Simulation summary

1. hexagonal NiPTm (P6<sub>3</sub>/mmc, No. 194): DFT (r2SCAN) density 8.88 g/cm³, energy above competing phases -57 meV/atom, states at Fermi level 0.40 per eV per atom
2. MgHfAl (Cmcm): DFT (r2SCAN) density 6.41 g/cm³, energy above competing phases 159 meV/atom, cohesive energy 4.05 eV/atom, states at Fermi level 0.56 per eV per atom
3. orthorhombic LaMnNi<sub>2</sub> (Cmcm, No. 63): DFT (r2SCAN) density 7.15 g/cm³, energy above competing phases 63 meV/atom, cohesive energy 4.33 eV/atom, states at Fermi level 0.65 per eV per atom
4. tetragonal Hf<sub>3</sub>Ni<sub>2</sub>O<sub>4</sub>Si<sub>2</sub> (I4/mmm, No. 139): DFT (r2SCAN) density 9.53 g/cm³, energy above competing phases 260 meV/atom, cohesive energy 6.63 eV/atom, states at Fermi level 0.37 per eV per atom
5. monoclinic BCCeCsO<sub>6</sub> (P2/c, No. 13): r2SCAN+rVV10 density 4.52 g/cm³, cohesive energy 6.18 eV/atom
6. orthorhombic P<sub>3</sub>Re<sub>2</sub>RuZn<sub>2</sub> (Pmc2<sub>1</sub>, No. 26): r2SCAN+rVV10 density 10.40 g/cm³, energy above competing phases 176 meV/atom, cohesive energy 4.81 eV/atom, states at Fermi level 0.43 per eV per atom
7. Fr2TlSb (Fm-3m): DFT (r2SCAN) density 6.74 g/cm³, energy above competing phases 262 meV/atom
8. tetragonal CoFeMn<sub>2</sub> (P4/mmm, No. 123): DFT (r2SCAN) density 7.58 g/cm³, energy above competing phases 149 meV/atom, cohesive energy 3.98 eV/atom, states at Fermi level 0.23 per eV per atom
9. rhombohedral ZnSiO<sub>3</sub> (zinc metasilicate) (R-3, No. 148): DFT (r2SCAN) density 3.03 g/cm³, energy above competing phases 114 meV/atom, cohesive energy 5.31 eV/atom [observed: ZnSiO3 (amorphous): density = 3.86 g/cm³ (glass)]
10. triclinic O<sub>6</sub>Ru<sub>2</sub>S (P-1, No. 2): r2SCAN+rVV10 density 4.76 g/cm³, energy above competing phases 68 meV/atom, cohesive energy 4.89 eV/atom, states at Fermi level 0.22 per eV per atom
11. HfTa2Sn3 (Amm2): DFT (r2SCAN) density 11.94 g/cm³, energy above competing phases 84 meV/atom, cohesive energy 5.43 eV/atom, states at Fermi level 0.42 per eV per atom
12. orthorhombic BCo<sub>2</sub>PSe<sub>6</sub> (Pmn2<sub>1</sub>, No. 31): r2SCAN+rVV10 density 5.85 g/cm³, energy above competing phases 168 meV/atom, cohesive energy 3.75 eV/atom, states at Fermi level 0.22 per eV per atom
13. trigonal BaCo<sub>2</sub>GeO<sub>6</sub> (P-31m, No. 162), NM calculation: r2SCAN+U density 5.33 g/cm³
14. orthorhombic C<sub>5</sub>Mn<sub>12</sub>V<sub>8</sub> (Pmmm, No. 47): DFT (r2SCAN) density 6.10 g/cm³, energy above competing phases 83 meV/atom, cohesive energy 4.81 eV/atom, states at Fermi level 0.49 per eV per atom
15. hexagonal NbU<sub>2</sub> (P6/mmm, No. 191), NM calculation: DFT (r2SCAN) density 16.56 g/cm³, cohesive energy 5.77 eV/atom, states at Fermi level 1.344 per eV per atom
16. CoF3 (C2/c): r2SCAN+U density 4.01 g/cm³, energy above competing phases -130 meV/atom [observed: CoF3 (phase not stated): density = 3.88 g/cm³ (hexagonal crystals)]
17. monoclinic Co<sub>4</sub>Ni (P2<sub>1</sub>/m, No. 11): DFT (r2SCAN) density 9.22 g/cm³, energy above competing phases 16 meV/atom, cohesive energy 4.71 eV/atom, states at Fermi level 0.72 per eV per atom
18. monoclinic MgOTa (P2<sub>1</sub>/m, No. 11): DFT (r2SCAN) density 9.90 g/cm³, energy above competing phases 83 meV/atom, cohesive energy 6.07 eV/atom, states at Fermi level 0.44 per eV per atom
19. trigonal FeNb<sub>3</sub>Se<sub>8</sub> (P-3m1, No. 164): r2SCAN+rVV10 density 6.04 g/cm³, cohesive energy 4.68 eV/atom, states at Fermi level 0.464 per eV per atom
20. RbKBa5MgFe4W2O19 (P63mc): DFT (r2SCAN) density 5.98 g/cm³, energy above competing phases 36 meV/atom, cohesive energy 5.58 eV/atom
21. Ni2Al2O5 (C2/m): r2SCAN+U density 5.00 g/cm³, energy above competing phases 37 meV/atom
22. monoclinic O<sub>7</sub>Si<sub>2</sub>V<sub>3</sub> (C2/m, No. 12): r2SCAN+U density 3.24 g/cm³, energy above competing phases 231 meV/atom
23. hexagonal Cr<sub>2</sub>Te<sub>3</sub>V (P6<sub>3</sub>/mcm, No. 193): r2SCAN+rVV10 density 6.46 g/cm³, energy above competing phases 42 meV/atom, cohesive energy 3.73 eV/atom, states at Fermi level 0.13 per eV per atom
24. orthorhombic Ca<sub>5</sub>GeP<sub>2</sub> (Pbcm, No. 57): DFT (r2SCAN) density 2.53 g/cm³, energy above competing phases 48 meV/atom, cohesive energy 3.69 eV/atom